Calculated properties

According to DFT (PBE), ordered TiSi0.75Ge0.25 [P2/m] (under uniaxial strain of -0.8% in the [001] direction) has an average DOS within approximately ±0.2 eV of the Fermi level of 0.505 states/eV per atom.

At the DFT (PBE) level, Mn2NiCuSb2 [R3m] (under uniaxial strain of -0.8% in the [0001] direction) shows an average DOS within approximately ±0.2 eV of the Fermi level of 0.346 states/eV per atom, a degree of spin polarisation around EF of 3.85 % and a largest local magnetic moment (spin contribution) of 3.974 μB.

At the DFT (PBE) level, In2NAs [R3m] ((11-20)-plane biaxial strain: -0.5%) shows an average DOS within approximately ±0.2 eV of the Fermi level of 0.199 states/eV per atom, an energy relative to the unstrained structure of 0.470 meV/atom and a direction-averaged in-plane stress σip (positive for tension) of -0.627 GPa.

According to RPBE, LaFe2Si2 [I4/mmm] has an average DOS within approximately ±0.2 eV of the Fermi level of 0.716 states/eV per atom.

At the DFT (PBEsol) level, SnSi2 [P-3m1] (in the unit cell of GeSi2) shows an average DOS within approximately ±0.2 eV of the Fermi level of 0.252 states/eV per atom.

At the LDA (VWN) level, DyY [R-3m] shows an average DOS within approximately ±0.2 eV of the Fermi level of 6.265 states/eV per atom, an avg. Fermi velocity vF of 0.746 10⁵ m/s, a degree of spin polarisation around EF of -78.47 % and a largest local magnetic moment (spin contribution) of 4.715 μB.

At the BLYP level, Ru2Ir2Co [R3m] (+4.5% uniaxial strain along [0001]) shows an average DOS within approximately ±0.2 eV of the Fermi level of 1.162 states/eV per atom, a degree of spin polarisation around EF of -10.69 % and a largest local magnetic moment (spin contribution) of 1.475 μB.

At the DFT (PBEsol) level, fcc tantalum shows an average DOS within approximately ±0.2 eV of the Fermi level of 1.192 states/eV per atom and an avg. Fermi velocity vF of 5.756 10⁵ m/s.

At the r2SCAN meta-GGA level, FeNiBP [Pm] (at 8 GPa) shows an average DOS within approximately ±0.2 eV of the Fermi level of 0.474 states/eV per atom.

At the DFT (PBE) level, HfMoN2 [P-6m2] (strained +3% in shear between [11-20] and [1-100]) shows an average DOS within approximately ±0.2 eV of the Fermi level of 0.425 states/eV per atom and an avg. Fermi velocity vF of 4.880 10⁵ m/s.

According to PW91, a two-dimensional structure of niobium diselenide (NbSe2) (+1.5% in-plane uniaxial strain perpendicular to the shortest lattice vector, other dimensions fixed) has an average DOS within approximately ±0.2 eV of the Fermi level of 0.930 states/eV per atom.

According to DFT (PBEsol), Co4NiAl5 [P4/m] ((001)-plane biaxial strain: -3.6%) has an average DOS within approximately ±0.2 eV of the Fermi level of 0.496 states/eV per atom, a largest local magnetic moment (spin contribution) of 0.000 μB, an energy relative to the unstrained structure of 15.02 meV/atom and a direction-averaged in-plane stress σip (positive for tension) of -5.299 GPa.

At the TPSS level, SnPtS2Te2 [P2/m] ((001)-plane biaxial strain: +0.75%) shows an average DOS within approximately ±0.2 eV of the Fermi level of 0.210 states/eV per atom.

According to PBE+rVV10L, NbPtS4 [P2/m] (in the unit cell of VPtS4) has an average DOS within approximately ±0.2 eV of the Fermi level of 0.626 states/eV per atom.

At the vdW-DF-cx level, HfTa2Nb2N5 [R-3m] shows an average DOS within approximately ±0.2 eV of the Fermi level of 0.414 states/eV per atom.

According to DFT-LDA, Ge2SbGaTe5 [P3m1] (+3% (0001) biaxial strain, out-of-plane dimension fixed) (remark: doubtful) has an average DOS within approximately ±0.2 eV of the Fermi level of 0.268 states/eV per atom.

At the DFT (PBE) level, PdCoO2 delafossite (under uniaxial strain of -4.5% in the [1-100] direction) (remark: doubtful) shows an average DOS within approximately ±0.2 eV of the Fermi level of 0.150 states/eV per atom.

At the DFT (PBEsol) level, Li2AgBi [F-43m] (remark: doubtful) shows an average DOS within approximately ±0.2 eV of the Fermi level of 0.066 states/eV per atom.

At the vdW-DF-C09 level, Ni2In3 [C2/m] (0.5 GPa) shows an average DOS within approximately ±0.2 eV of the Fermi level of 0.529 states/eV per atom.

At the DFT (PBEsol) level, LuVHg [I4mm] (remark: not the ground state) shows an average DOS within approximately ±0.2 eV of the Fermi level of 0.990 states/eV per atom, an avg. Fermi velocity vF of 2.065 10⁵ m/s, a degree of spin polarisation around EF of 27.60 % and a largest local magnetic moment (spin contribution) of 2.423 μB.

At the r2SCAN+rVV10 level, LaAuAl3 [I4mm] (3 GPa) shows an average DOS within approximately ±0.2 eV of the Fermi level of 0.232 states/eV per atom.

At the DFT (PBE) level, Cr3Si [Fm-3m] (remark: doubtful) shows an average DOS within approximately ±0.2 eV of the Fermi level of 0.707 states/eV per atom, an avg. Fermi velocity vF of 2.504 10⁵ m/s, a degree of spin polarisation around EF of -35.74 % and a largest local magnetic moment (spin contribution) of 1.302 μB.

At the DFT-LDA level, Zr2NbN3 [P-3m1] ((0001)-plane biaxial strain: -2%) shows an average DOS within approximately ±0.2 eV of the Fermi level of 0.366 states/eV per atom.

According to r2SCAN meta-GGA, a two-dimensional structure of ZrSnSe2Te2 has an average DOS within approximately ±0.2 eV of the Fermi level of 0.237 states/eV per atom.

At the optB88-vdW level, Si5C [I-4m2] (under uniaxial strain of +2% in the [001] direction) shows an average DOS within approximately ±0.2 eV of the Fermi level of 0.028 states/eV per atom, an energy relative to the unstrained structure of 3.577 meV/atom and an axial stress under uniaxial loading (tensile positive) of 3.459 GPa.

At the DFT (PBE) level, Pt6PbSb [P4/mmm] (+1.5% strain along the [110] axis, no transverse cell relaxation) shows an average DOS within approximately ±0.2 eV of the Fermi level of 0.541 states/eV per atom, an energy relative to the unstrained structure of 2.388 meV/atom and an axial stress under uniaxial loading (tensile positive) of 2.866 GPa.

According to DFT (PBEsol), rock-salt titanium carbide has an average DOS within approximately ±0.2 eV of the Fermi level of 0.150 states/eV per atom and an avg. Fermi velocity vF of 5.543 10⁵ m/s.

According to DFT (PBE), LaTiAl2O6 [P-3m1] has an average DOS within approximately ±0.2 eV of the Fermi level of 0.366 states/eV per atom, a degree of spin polarisation around EF of 99.83 % and a largest local magnetic moment (spin contribution) of 0.890 μB.

At the DFT (PBEsol) level, CoNiSi2 [Pmn21] ((100)-plane biaxial strain: -1.5%) shows an average DOS within approximately ±0.2 eV of the Fermi level of 0.307 states/eV per atom, an energy relative to the unstrained structure of 1.809 meV/atom and a direction-averaged in-plane stress σip (positive for tension) of -1.399 GPa.

According to DFT-LDA, Ni3Ag3Sn2 [P4mm] (at 10 GPa) has an average DOS within approximately ±0.2 eV of the Fermi level of 0.453 states/eV per atom.

According to vdW-DF-C09, Ge3C [P3m1] (on the lattice of Si3C) has an average DOS within approximately ±0.2 eV of the Fermi level of 0.214 states/eV per atom and an avg. Fermi velocity vF of 5.895 10⁵ m/s.

At the r2SCAN+rVV10 level, RuMn3N [C2] (remark: not the ground state) shows an average DOS within approximately ±0.2 eV of the Fermi level of 0.809 states/eV per atom, a degree of spin polarisation around EF of 12.44 % and a largest local magnetic moment (spin contribution) of 2.778 μB.